compound; symmetry; case; functional; remark; result
HfNb2P; Cmcm; titanium on the hafnium site, 1 of 6 replaced; AM05; -; average DOS within approximately ±0.4 eV of the Fermi level 0.547 states/eV per atom
HfV3O8; Cm; neutral V vacancy (site 1 of 3), 36-atom cell; HSE06; -; "average DOS within approximately ±0.4 eV of the Fermi level 0.000 states/eV per atom; total spin moment per cell 4 μ_B; highest spin moment of any atom 0.840 μ_B"
ordered NbMoS3.5Se0.5; P3m1; -; rev-vdW-DF2; -; average DOS within approximately ±0.4 eV of the Fermi level 0.374 states/eV per atom
VO; P4/nmm; neutral vanadium vacancy, 32 atoms/cell; r²SCAN+D3(BJ)-ATM; doubtful: the cells may be in different spin or electronic states, so their differences needn't come from the stated change; average DOS within approximately ±0.4 eV of the Fermi level 0.265 states/eV per atom
Y2ScGa9; P4/mmm; -; PBEsol; -; average DOS within approximately ±0.4 eV of the Fermi level 0.380 states/eV per atom
Sc2Ru12P7; P-6; -; HSEsol; -; average DOS within approximately ±0.4 eV of the Fermi level 0.320 states/eV per atom
LiCu2AgO4; Pmm2; -; HSE06; doubtful: a missing or small moment may come from starting with too little spin, or none; average DOS within approximately ±0.4 eV of the Fermi level 0.270 states/eV per atom
CaTi2O4; Cmcm; lead on the titanium site, 1 of 12 replaced; r²SCAN+SOC; -; average DOS within approximately ±0.4 eV of the Fermi level 0.413 states/eV per atom
Co6Hf2ZrSi6; C2/m; -; HSEsol; -; average DOS within approximately ±0.4 eV of the Fermi level 0.295 states/eV per atom
Sn5SiGe4; Cm; -; PBEsol; -; "average DOS within approximately ±0.4 eV of the Fermi level 0.115 states/eV per atom; SnGe–SnSi mixing energy (Cm endmembers as reference) 3.412 meV atom⁻¹"
La2Cr2C3; C2/m; Fe substituting for Cr, 1 in 8; r²SCAN+rVV10; -; average DOS within approximately ±0.4 eV of the Fermi level 0.649 states/eV per atom
Ca2PtNi3; R-3m; barium on the calcium site, 1 of 8 replaced; LDA; -; average DOS within approximately ±0.4 eV of the Fermi level 0.763 states/eV per atom